First-principles data

AlP (aluminum monophosphide) in F-43m, zinc on the aluminum sublattice at the P-core 30° Shockley partial dislocation, Burgers vector 1/6⟨112⟩, line along ⟨110⟩, glide plane (111), core structure: glide set, with its core atoms paired along the line, one defect per 15.5 Å of line; r2SCAN; distance from Zn to its nearest atom (in the bulk, charge -1) 2.37 Å; Löwdin charge of Zn (in the bulk, charge -1) 1.29 e